First-principles data

When tetragonal (P42/nmc) HfO2 with C on 6.25% of the cation sites (stress-free, one quasi-random Hf30C2O64 cell) is calculated with r²SCAN+rVV10 (remark: this method missed its lab check; the tetragonal cell is distorted, and is tetragonal only on average), the energy relative to the polar Pca21 phase is 24.3 meV per formula unit. When alpha-ThSi2-type lanthanum disilicide is calculated with PBEsol + Boltzmann transport (remark: the same calculation in r2SCAN missed its lab check), the electron mean free path at 295 K, as ρλ over the phonon-limited resistivity (along a) is 5.93 nm, the electron mean free path at 295 K, as ρλ over the phonon-limited resistivity (along c) is 5.96 nm, the current-weighted electron mean free path at 295 K (along a) is 6.56 nm and the current-weighted electron mean free path at 295 K (along c) is 6.49 nm. We ran r²SCAN-D4//ωB97X-D3(BJ) on the gas-phase dissociation Ti(NMe2)3 → Ti(NMe2)2 + NMe2 (remark: not checked against measurements) and found that its bond dissociation energy at 0 K is 3.41 eV. We ran LDA on perovskite SrTiO3 with 1 Hf for Ti in 4 formula units ((110) film at +2% biaxial strain, space group P1, pseudocubic axes a ≤ b, single domain at 0 K and fixed strain) (remark: the same calculation in r2SCAN+rVV10 missed its lab check; for one orientation of the dopants; seems to include a switch that may be irreversible; the cell is polar, so this may be a frozen ferroelectric's response; omits the quantum motion that keeps real SrTiO3 non-polar) and found that its permittivity between fields of ±1 MV/cm (normal to the film) is 172, its polarization induced by 1 MV/cm (normal to the film, in the stiffer sense) is 14.89 μC/cm² and its energy density stored at 1 MV/cm (normal to the film, in the stiffer sense) is 4.74 J/cm³. When the aqueous cleavage of the Ga-P bond of Ga(OH)2(H2O)-PH2 (a cluster model of GaP) by water (1 further explicit water, in pure water, hydrolysis) is calculated with ωB97M-V/SMD//B3LYP-D4 (remark: this method missed its lab check; the metal has fewer neighbors than in many solids, so may react far more easily than its film; the metal may hold too few waters; ωB97M-V's barriers on metals are below measured ones), the Gibbs energy barrier at 25 °C (largest rise from the reactants or any minimum reached first) is 75.2 kJ/mol and the log10 of the Eyring rate per bond in s⁻¹ (25 °C, in pure water) is -0.4. When wurtzite AlN with Mg on 25% of the cation sites and Zr on 25% of the cation sites, with the dopants filling whole columns along c (stress-free, Al24Mg12Zr12N48 cell, single domain) is calculated with LDA (remark: not checked against measurements), the piezoelectric constant e33 is 3.05 C/m², the piezoelectric constant e31 is -0.89 C/m², the piezoelectric constant e15 is -0.25 C/m² and the piezoelectric constant e31,f of a clamped film is -2.89 C/m². We ran TASK on r²SCAN+rVV10 geometries on a shorted capacitor of polar (Pca21) Hf0.5Zr0.5O2 (001) between Mo(110) electrodes (8 cation planes thick, ordered alloy, bcc Mo strained to fit the film, abrupt single-domain model, polarization counted from cubic fluorite, with 1/6 O added for each outermost cation at its top interface, polarized away from the top interface) (remark: the same calculation in HSE06 missed its lab check) and found that its electron barrier (interface that the polarization points away from) is 1.76 eV, its electron barrier (interface that the polarization points toward) is 1.85 eV, its hole barrier (interface that the polarization points away from) is 3.58 eV and its hole barrier (interface that the polarization points toward) is 3.49 eV. When the gas-phase reaction [ScCl3]2 → 2 ScCl3 is calculated with PBE0-D3(BJ) (remark: not checked against measurements), the dissociation enthalpy at 298 K is 197.0 kJ/mol and the reaction entropy at 298 K and 1 bar is 172 J/(mol K).